First-principles data

Measurements on NaFeO2 (Pna21) find a density of 3.36 g/cm³ (β, orthorhombic, calculated from X-ray cell).
Task: estimate the r2SCAN+U result for beta-sodium ferrite.
Answer: calculated density 3.39 g/cm^3 and energy relative to the most stable decomposition products -52 meV/atom

Task: estimate the r2SCAN meta-GGA result for Co3Fe3Si2 (R3m).
Answer: calculated density 7.66 g/cm^3, energy relative to the most stable decomposition products -2 meV/atom, cohesive energy Ec 5.07 eV per atom and total DOS at the Fermi energy 0.18 per eV per atom

Q: What does r2SCAN meta-GGA give for rorisite (calcium chloride fluoride)?
A: The calculated density is 3.06 g/cm^3, the energy relative to the most stable decomposition products is -28 meV/atom and the cohesive energy Ec is 4.94 eV per atom.

Q: What does r2SCAN meta-GGA give for VCr2C2 (Cmc21)?
A: The calculated density is 6.43 g/cm^3, the energy relative to the most stable decomposition products is 64 meV/atom, the cohesive energy Ec is 5.56 eV per atom and the total DOS at the Fermi energy is 0.69 per eV per atom.

Task: estimate the r2SCAN meta-GGA result for LaNiCd (Cmcm).
Answer: calculated density 7.63 g/cm^3, energy relative to the most stable decomposition products 19 meV/atom, cohesive energy Ec 3.55 eV per atom and total DOS at the Fermi energy 0.63 per eV per atom

Task: estimate the r2SCAN meta-GGA result for Th2YB6C3 (P6/mmm).
Answer: calculated density 7.60 g/cm^3, energy relative to the most stable decomposition products -31 meV/atom, cohesive energy Ec 6.96 eV per atom and total DOS at the Fermi energy 0.23 per eV per atom

Q: What does r2SCAN+rVV10 give for SbSiTe3 (R-3)?
A: The calculated density is 5.43 g/cm^3, the energy relative to the most stable decomposition products is -24 meV/atom and the cohesive energy Ec is 3.14 eV per atom.

Task: estimate the r2SCAN+U result for RuMn2Ba3O9 (R3m).
Answer: calculated density 6.34 g/cm^3 and energy relative to the most stable decomposition products 12 meV/atom

Q: What does SCAN give for Al4CO4 (Cmc21)?
A: The calculated density is 2.76 g/cm^3.

Q: What does r2SCAN meta-GGA give for Sn4Ni15Zr (P4/mmm)?
A: The calculated density is 9.54 g/cm^3, the energy relative to the most stable decomposition products is 12 meV/atom, the cohesive energy Ec is 4.58 eV per atom and the total DOS at the Fermi energy is 0.43 per eV per atom.

Q: What does r2SCAN meta-GGA give for Cu6CaAs4 (I4/mmm)?
A: The calculated density is 6.70 g/cm^3, the energy relative to the most stable decomposition products is 17 meV/atom, the cohesive energy Ec is 3.61 eV per atom and the total DOS at the Fermi energy is 0.30 per eV per atom.

Task: estimate the r2SCAN+rVV10 result for Pb2Rb2Te3 (C2/c).
Answer: calculated density 5.68 g/cm^3, energy relative to the most stable decomposition products 7 meV/atom and cohesive energy Ec 3.00 eV per atom

Task: estimate the r2SCAN meta-GGA result for Mn6Ni16P7 (Fm-3m).
Answer: calculated density 7.59 g/cm^3, energy relative to the most stable decomposition products -29 meV/atom and total DOS at the Fermi energy 0.22 per eV per atom

In the lab, CaBa2TeO6 (Fm-3m) shows a density of 6.04 g/cm³ (perovskite-type, X-ray density).
Task: estimate the r2SCAN meta-GGA result for CaBa2TeO6 (Fm-3m).
Answer: calculated density 6.01 g/cm^3, energy relative to the most stable decomposition products -93 meV/atom and cohesive energy Ec 5.18 eV per atom

Experiment gives H2S (phase not stated) a density of 1.217 g/cm³ (78 K).
Task: estimate the r2SCAN+D4 result for H2S (Pbcm).
Answer: calculated density 1.31 g/cm^3 and energy relative to the most stable decomposition products -67 meV/atom

Task: estimate the r2SCAN meta-GGA result for BeMgSe2 (I-42d).
Answer: calculated density 3.72 g/cm^3, energy relative to the most stable decomposition products 44 meV/atom and cohesive energy Ec 3.80 eV per atom

Q: What does r2SCAN meta-GGA give for barium antimonate (P-31m)?
A: The calculated density is 5.56 g/cm^3, the energy relative to the most stable decomposition products is -155 meV/atom and the cohesive energy Ec is 4.76 eV per atom.

Q: What does rev-vdW-DF2 give for R-13 (Cmc21)?
A: The calculated density is 2.10 g/cm^3 and the energy relative to the most stable decomposition products is 17 meV/atom.

Measurements on Al3Ni5 (Cmmm) find a density of 6.7 g/cm³.
Q: What does r2SCAN meta-GGA give for Al3Ni5 (Cmmm)?
A: The calculated density is 6.85 g/cm^3, the energy relative to the most stable decomposition products is -4 meV/atom, the cohesive energy Ec is 4.81 eV per atom and the total DOS at the Fermi energy is 0.48 per eV per atom.

Q: What does r2SCAN meta-GGA give for NiSc3Si3 (C2/m)?
A: The calculated density is 3.96 g/cm^3, the energy relative to the most stable decomposition products is -1 meV/atom, the cohesive energy Ec is 5.27 eV per atom and the total DOS at the Fermi energy is 0.47 per eV per atom.

Q: What does r2SCAN meta-GGA give for antiperovskite Co3MgC?
A: The calculated density is 6.62 g/cm^3, the energy relative to the most stable decomposition products is 53 meV/atom, the cohesive energy Ec is 4.65 eV per atom and the total DOS at the Fermi energy is 0.38 per eV per atom.

Task: estimate the r2SCAN meta-GGA result for SnNiSb (Pmn21).
Answer: calculated density 7.95 g/cm^3, energy relative to the most stable decomposition products 36 meV/atom, cohesive energy Ec 3.63 eV per atom and total DOS at the Fermi energy 0.29 per eV per atom

Q: What does r2SCAN meta-GGA give for Co2Dy3Si3 (Cmcm)?
A: The calculated density is 7.91 g/cm^3, the energy relative to the most stable decomposition products is 29 meV/atom and the total DOS at the Fermi energy is 0.32 per eV per atom.

Task: estimate the LAK result for pseudocubic Si3P4 (P-43m).
Answer: calculated density 2.56 g/cm^3 and energy relative to the most stable decomposition products 49 meV/atom

Task: estimate the r2SCAN+U result for TaFeBa4O8 (Cmmm).
Answer: calculated density 6.85 g/cm^3 and energy relative to the most stable decomposition products -36 meV/atom

Q: What does r2SCAN meta-GGA give for Li2Mo3S4 (P1)?
A: The calculated density is 4.81 g/cm^3, the energy relative to the most stable decomposition products is -18 meV/atom and the cohesive energy Ec is 4.62 eV per atom.

Q: What does r2SCAN meta-GGA give for AlTaTiC (P63mc)?
A: The calculated density is 7.94 g/cm^3, the energy relative to the most stable decomposition products is -8 meV/atom, the cohesive energy Ec is 6.70 eV per atom and the total DOS at the Fermi energy is 0.32 per eV per atom.

Task: estimate the r2SCAN meta-GGA result for Na2MgGeO4 (I-4).
Answer: calculated density 3.27 g/cm^3 and cohesive energy Ec 4.58 eV per atom

Q: What does r2SCAN+U give for V4Mn3CaO12 (C2/m)?
A: The calculated density is 4.91 g/cm^3, the energy relative to the most stable decomposition products is 25 meV/atom and the total DOS at the Fermi energy is 0.05 per eV per atom.

Task: estimate the r2SCAN meta-GGA result for NbTi4C4 (I4/m).
Answer: calculated density 5.34 g/cm^3, energy relative to the most stable decomposition products 41 meV/atom, cohesive energy Ec 7.06 eV per atom and total DOS at the Fermi energy 0.42 per eV per atom

Task: estimate the r2SCAN meta-GGA result for Os3Co (P-6m2).
Answer: calculated density 19.56 g/cm^3, energy relative to the most stable decomposition products 119 meV/atom, cohesive energy Ec 7.15 eV per atom and total DOS at the Fermi energy 0.68 per eV per atom

Experimentally, Zr(SeO3)2 (phase not stated) has a density of 4.3 g/cm³.
Task: estimate the r2SCAN meta-GGA result for Zr(SeO3)2 (P21/c).
Answer: calculated density 3.25 g/cm^3 and cohesive energy Ec 4.84 eV per atom